First-principles data

We ran TM on the (010) surface plane of orthorhombic CoPTe [Pca21, orthorhombic] (11.6 Å thin film) (remark: doubtful: it includes the strain energy of another functional's geometry) and found that its γ_surf is 1.0 J/m2.
We ran DFT (PBEsol) on the (100) surface plane of monoclinic Pt5Sn [C2/m, monoclinic] (8.3 Å thin film) and found that its γ_surf is 2.0 J/m2.
We ran TM on the (010) surface plane of orthorhombic Cd2HgSeTe2 [Cmc21, orthorhombic] (3.9 Å thin film) (remark: doubtful: it includes the strain energy of another functional's geometry) and found that its γ_surf is 0.2 J/m2.
We ran r2SCAN+SOC on the (0001) surface of Ti2Pd2Sn [R-3m] (4.7 Å film) and found that its γ_surf is 1.7 J/m2.
When the (100) surface plane of tetragonal YCoSb2 [P4/nmm, tetragonal] (8.5 Å thin film) is calculated with DFT (LDA) (remark: doubtful: it includes the strain energy of another functional's geometry), the γ_surf is 1.1 J/m2.
When the (101) surface of Sc5AuAl4 [P4/mmm] (9.9 Å film) is calculated with r2SCAN+SOC (remark: doubtful: it includes the strain energy of another functional's geometry), the γ_surf is 1.6 J/m2.
We ran MS-PBEl on the (100) surface of WPt3 [Pmmn] (6.8 Å film) (remark: doubtful: it includes the strain energy of another functional's geometry) and found that its γ_surf is 2.1 J/m2.
We ran hybrid DFT (HSE06) on the (11-20) surface plane of rhombohedral PdNiF2 [R-3m, rhombohedral] (7.1 Å thin film) (remark: doubtful: it includes the strain energy of another functional's geometry) and found that its γ_surf is 0.3 J/m2.
When the (10-10) surface plane of hexagonal Nb6FeAs2 [P-62m, hexagonal] (18.3 Å thin film) is calculated with optB88-vdW (remark: doubtful: it includes the strain energy of another functional's geometry), the γ_surf is 1.8 J/m2.
We ran MACE-MPA-0 (machine-learned potential) on the (001) surface plane of monoclinic Y3Se2S2 [C2/m, monoclinic] (13.6 Å thin film) and found that its γ_surf is 0.5 J/m2.
When the (0001) surface of U2N3 [P-3m1] (11.3 Å film) is calculated with DFT (r2SCAN) (remark: doubtful: it includes the strain energy of another functional's geometry), the γ_surf is 1.1 J/m2.
When the (001) surface plane of ε-Au3In (20.5 Å thin film) is calculated with MACE-MPA-0 (machine-learned potential), the γ_surf is 0.5 J/m2.
When the (101) surface plane of tetragonal VW4Si3 [I4/mcm, tetragonal] (8.6 Å thin film) is calculated with HISS (remark: doubtful: it includes the strain energy of another functional's geometry), the γ_surf is 2.7 J/m2.
When the (100) surface plane of monoclinic CoNi2Au3Sn6 [C2/m, monoclinic] (6.3 Å thin film) is calculated with hybrid DFT (HSE06) (remark: doubtful: it includes the strain energy of another functional's geometry), the γ_surf is 1.2 J/m2.
We ran DFT (PBEsol) on the (010) surface plane of orthorhombic MgCdHg3Te5 [Imm2, orthorhombic] (6.9 Å thin film) and found that its γ_surf is 0.2 J/m2.
When the (001) surface plane of orthorhombic Pt2Cu [Pnma, orthorhombic] (8.1 Å thin film) is calculated with DFT (PBEsol), the γ_surf is 2.0 J/m2.
When the (110) surface of Pt2Ni5Ga2 [C2/m] (6.8 Å film) is calculated with MACE-MPA-0 (machine-learned potential), the γ_surf is 2.0 J/m2.
We ran DFT (PBEsol) on the (100) surface of LaZnAs2 [P4/nmm] (4.1 Å film) and found that its γ_surf is 0.8 J/m2.
We ran rMS-RPBEl on the (0001) surface plane of hexagonal Ca3InN3 [P63/m, hexagonal] (10.0 Å thin film) (remark: doubtful: it includes the strain energy of another functional's geometry) and found that its γ_surf is 0.5 J/m2.
We ran hybrid DFT (HSE06) on the (110) surface of Fe2HfF8 [I-42m] (3.5 Å film) and found that its γ_surf is 0.7 J/m2.
We ran AM05 on the (11-20) surface plane of hexagonal Ti2VC [P63/mmc, hexagonal] (4.4 Å thin film) (remark: doubtful: it includes the strain energy of another functional's geometry) and found that its γ_surf is 2.5 J/m2.
We ran hybrid DFT (HSE06) on the (10-10) surface plane of trigonal RhAuSn2 [P-3m1, trigonal] (10.8 Å thin film) (remark: doubtful: it includes the strain energy of another functional's geometry) and found that its γ_surf is 0.9 J/m2.
When the (110) surface plane of tetragonal NbCuAl [I4mm, tetragonal] (4.1 Å thin film) is calculated with DFT (r2SCAN), the γ_surf is 1.9 J/m2.
We ran HISS on the (100) surface plane of orthorhombic MnFe3Co [Imm2, orthorhombic] (3.6 Å thin film) (remark: doubtful: it includes the strain energy of another functional's geometry) and found that its γ_surf is 1.1 J/m2.
We ran hybrid DFT (HSE06) on the (010) surface plane of monoclinic Cd2Hg2ZnS5 [Cm, monoclinic] (4.1 Å thin film) and found that its γ_surf is 0.2 J/m2.
We ran PET-OMat-S (machine-learned potential) on the (11-20) surface of Cu2AsCl [P3m1] (5.0 Å film) and found that its γ_surf is 0.2 J/m2.
We ran DFT (r2SCAN) on the (100) surface plane of orthorhombic HfPd2Cu [Pmmn, orthorhombic] (9.1 Å thin film) and found that its γ_surf is 1.7 J/m2.
We ran hybrid DFT (HSE06) on the (100) surface plane of tetragonal BaMnP [P4/nmm, tetragonal] (3.8 Å thin film) (remark: doubtful: it includes the strain energy of another functional's geometry) and found that its γ_surf is 0.7 J/m2.
We ran SevenNet-l3i5 (machine-learned potential) on the (10-10) surface plane of hexagonal Ca6NiSb2 [P-62m, hexagonal] (14.2 Å thin film) and found that its γ_surf is 0.4 J/m2.
We ran DFT (r2SCAN) on the (11-20) surface plane of trigonal Mg2HgZnTe4 [P3m1, trigonal] (6.7 Å thin film) and found that its γ_surf is 0.3 J/m2.
We ran hybrid DFT (HSE06) on the (100) surface plane of orthorhombic Ga5N2P3 [Imm2, orthorhombic] (7.1 Å thin film) and found that its γ_surf is 0.7 J/m2.
We ran HISS on the (001) surface plane of monoclinic La2GaN3 [C2/c, monoclinic] (17.8 Å thin film) (remark: doubtful: it includes the strain energy of another functional's geometry) and found that its γ_surf is 1.4 J/m2.